crystal	space group	system	theory	remark	ionisation energy [eV]	observed
BN	-	(110) film, about 9 Å thick, with Al for the outermost B	PBE	-	2.81	-
barium cadmium antimonide BaCd<sub>2</sub>Sb<sub>2</sub>	-	(10-11)-cut slab, ~7 Å thick, indexed on the ordered crystal's axes, outermost Ba replaced by Sr	AM05	-	4.07	-
YCrO3	Pnma	(001) surface, 5.2 Å film	PBEsol	not the ground state	3.98	-
BiSbSeTe<sub>2</sub>	R3m	nanosheet, 2 ML	HSE06@PBE	doubtful	4.79	-
gallium aluminum oxide GaAlO<sub>3</sub>	R-3	(0001) slab, 8.9 Å slab	PBE0@PBE	-	8.24	-
B1 KCl(001) surface	-	9.4 Å slab	PBEsol	-	6.23	KCl (Fm-3m): ionisation energy 8.72 eV (photoelectric threshold)
Sr2MgH6	-	(10-10) film, about 9 Å thick (on the ordered crystal's own axes), with I for the outermost H	PBEsol	-	5.01	-
Ga<sub>3</sub>P<sub>2</sub>As(11-20) surface	P3m1	7.8 Å slab	HSE06@PBE	-	5.59	-
β-Si<sub>3</sub>N<sub>4</sub>(0001) surface	-	7.3 Å slab	PBE0@PBE	-	7.07	-
TiSSe	-	nanosheet	r2SCAN	-	6.48	-
tin oxide SnO<sub>2</sub>	-	(001)-cut slab, approx. thickness 8 Å, Hf instead of the outermost Sn	PBEsol	-	5.12	-
BiSbSe3	R3m	sheet, 1 layer	r2SCAN	doubtful	5.81	-
GaB<sub>2</sub>As<sub>3</sub>(100) surface	Imm2	3.6 Å slab	PBE+D3	-	5.25	-
W<sub>4</sub>S<sub>3</sub>O<sub>5</sub>	-	V<sub>O</sub><sup>×</sup> (site 4 of 4) in a sheet, 36-atom simulation cell	PBEsol	doubtful	5.16	-
SnS	Pnma	(010) surface, 6.0 Å film	LDA	-	5.18	SnS (Pnma): ionisation energy 4.71 eV (single crystal, 300 K, XPS)
CaMg<sub>2</sub>Bi<sub>2</sub> intermetallic	P-3m1	(0001) slab, 22.8 Å slab	PBEsol	-	3.76	-
Sn2GeSeTe2	P21/m	(010) surface, 6.5 Å film	PBE	-	4.64	-
Li2TaNbO6	R-3	(11-20) surface, 10.4 Å film	PBE	-	6.81	-
Mg2Pb	Fm-3m	(110) surface, 4.9 Å film	r2SCAN	-	3.77	-
LaLuO3	P21/m	(001) surface, 13.3 Å film	PBE	-	4.05	-
chalcopyrite-type CuInTe<sub>2</sub>(110) surface	-	6.5 Å slab	LDA	-	4.98	-
magnesium zinc oxide MgZn<sub>2</sub>O<sub>3</sub>	P3m1	(11-20) slab, 4.8 Å slab	LDA	-	5.92	-
silver aluminum chloride AgAlCl<sub>4</sub>	C2/m	nanosheet, layer count 1	rev-vdW-DF2	-	6.56	-
Tl4V2O7	P-3m1	(10-10) surface, 5.3 Å film	r2SCAN	-	6.12	-
Ga<sub>2</sub>Al<sub>3</sub>Sb<sub>4</sub>As(11-20) surface	R3m	4.3 Å slab	PBE	-	5.08	-
lead tin telluride Pb<sub>4</sub>SnTe<sub>5</sub>	R-3m	(11-20) slab, 9.1 Å slab	HSE06	-	4.96	-
chalcostibite CuSbS<sub>2</sub>(100) surface	-	15.0 Å slab	r2SCAN	-	5.10	CuSbS2 (Pnma): ionisation energy 4.98 eV (surface cleaned in vacuo, no thermal treatment, Sb- and S-rich surface, XPS)
ordered InP<sub>0.6</sub>Sb<sub>0.4</sub>(11-20) surface	R3m	4.3 Å slab	PBE	-	5.13	-
zinc-blende BP(110) surface	F-43m	11.2 Å slab	rev-vdW-DF2	-	5.75	-
lead beryllium magnesium sulfide Pb<sub>2</sub>Be<sub>2</sub>MgS<sub>5</sub>	C2/m	(100) slab, 6.4 Å slab	r2SCAN	-	5.57	-
CeZrO<sub>2</sub>S<sub>2</sub>	R3m	nanosheet, layer count 1	LDA	doubtful	6.96	-
cadmium manganese zinc telluride CdMnZnTe<sub>3</sub>	Imm2	(010) slab, 8.8 Å slab	LDA	-	4.93	-